Computed values

| Formula | Case | Method | Remark | Result |
|---|---|---|---|---|
| one Xe atom on free-standing monolayer h-BN with a ten-atom hole (two fused rings) whose 8 rim atoms each carry one H | the relaxed defect's two sides differ, and one is called the upper, in its physisorption well on the upper side | r2SCAN+rVV10 | - | height above the sheet's mid-plane 2.59 Å; lateral offset from the center of the defect 0.41 angstrom; net Bader charge of xenon 0.01 e; minimum Xe(guest)–H(sheet) distance 3.41 angstrom; minimum Xe(guest)–N(sheet) distance 3.94 angstrom; largest atomic shift in the 2D host lattice 0.20 angstrom |
| clean tungsten (110) surface | reaction Hf(OtBu)4 → C16H35HfO4* + H* (by C-H scission; Hf(OtBu)4 = tetrakis(tert-butoxo)hafnium) at a full inhibitor layer of butylphosphonic acid (bound by BuPO3H2 → PC4H10O3* + ½ H2; 5.4 per nm²), less one molecule per cell,, 1.48 nm² cell, gas at 10 Pa | transition-state theory on optB88-vdW//r2SCAN+rVV10 | not checked against measurements; from a constrained structure, not a true saddle; the reference layer relaxed to a lower form; with estimated vibrations | log10 of the rate constant from the adsorbed state in s⁻¹ at 250 °C -35.0 |
| ionizing electron–HNO$_3$ collision producing NO$_2$ + OH⁺ + 2e in the gas phase | parent molecule: nitric acid | B2GP-PLYP-D3(BJ)//ωB97X-D3(BJ) | this method's mean absolute error is over its lab check's limit | thermochemical reaction threshold ΔE(0 K) 14.84 eV |
| amorphous InGaZnO4 of low density (5.24 g/cm³) | O atom (bonded to 1 In, 1 Ga and 1 Zn; 3.79 Å from the defect) at an O vacancy holding one H (charge -1; as H on metal; the missing O was bonded to 1 In, 1 Ga and 1 Zn; nearest metals Ga at 1.8 Å, Zn at 2.1 Å, In at 2.3 Å, Zn at 2.9 Å and Zn at 3.2 Å) | HSE06 on r2SCAN geometries | such values missed their lab check; a learned potential made the glass; it may ionize in a larger cell; metals trap two of the electrons, and in HSE06 such forms are almost never as stable as charge +1 | nuclear quadrupole coupling constant C_Q of ¹⁷O -3.40 MHz |
| ZrO$_2$ in space group Pca2₁ (No. 29) | (001) film at -2% biaxial strain, uniform polarization reversal with oxygen crossing the cation planes, through Pbcm | r2SCAN+rVV10 | not checked against measurements | switching barrier E$_b$ 123.2 meV per formula unit; spontaneous polarisation along c, taken as half the switched charge 64.4 μC cm⁻² |
| one Sb atom on suspended single-layer 1H-MoS$_2$ with a pair of neighbouring V_S in the upper face | where it lands from above | r2SCAN+rVV10 | - | net Bader charge of Sb 0.13 e; m$_{Hirshfeld}$(Sb) 0.18 Bohr magnetons; net spin moment 1 Bohr magnetons; shortest Sb-Mo distance 2.72 angstrom |
| amorphous indium-zinc oxide (1:2 In:Zn) | O atom (bonded to 1 In and 3 Zn; 3.94 Å from the defect) at an O vacancy (charge +2; the missing O was bonded to 3 In and 2 Zn; nearest metals Zn at 2.2 Å, In at 2.4 Å, In at 2.4 Å, Zn at 2.4 Å and In at 2.6 Å) | DFT (r2SCAN) | not checked against measurements; a learned potential made the glass; without the cell's charged background, about 0.2 eV higher per unit of positive charge; with the core hole its sign may differ | initial-state O 1s core-level binding energy shift relative to the O average in the defect-free film 0.37 eV; initial-state O 1s core-level shift (CLS) from the same atom's binding energy in the pristine structure 0.18 eV |
| CH$_3$C adsorbate layer on the Si termination of hexagonal MoSi$_2$(10$\bar{1}$1) | 1.07 nm² cell | RPBE//rev-vdW-DF2 | not checked against measurements | average formation energy per adsorbate at a coverage of 0.9 nm⁻², relative to gas-phase CH$_4$ and H$_2$ 2.35 eV; average formation energy per adsorbate at a coverage of 2.8 nm⁻², relative to gas-phase CH$_4$ and H$_2$ 2.34 eV; average formation energy per adsorbate at a coverage of 3.7 nm⁻², relative to gas-phase CH$_4$ and H$_2$ 2.43 eV; average formation energy per adsorbate at a coverage of 5.6 nm⁻², relative to gas-phase CH$_4$ and H$_2$ 2.53 eV; average formation energy per adsorbate at a coverage of 6.6 nm⁻², relative to gas-phase CH$_4$ and H$_2$ 2.61 eV |